DFT results

Compound  Space group  Case  Functional  Remark  E_surf [J/m^2]
CaPuO4  R-3m  (11-20) surface, 3.8 Å film  hybrid DFT (HSE06)  doubtful: it includes the strain energy of another functional's geometry  0.49
Ga3Al2P2Sb3  Cm  (010) surface, 4.1 Å film  DFT (r2SCAN)  -  0.55
trigonal MnFeCoNi intermetallic  P3m1  (112̄0) facet, 3.7 Å slab  PET-OMat-S (machine-learned potential)  -  2.43
tetragonal Ir₃Pt intermetallic  P4/mmm  (110) facet, 5.8 Å slab  DFT (r2SCAN)  -  2.81